With r2SCAN meta-GGA, we obtain for the (1 0 1) surface plane of LiIrSn₄ [I4/mcm] (Sn-terminated, with Ir beneath) an E_vac − E_F of 4.51 eV.

With r2SCAN meta-GGA, we obtain for the (1 0 0) surface plane of B2 W₀.₅Mo₀.₅ (terminated by half a plane of Mo, with W beneath) an E_vac − E_F of 2.94 eV.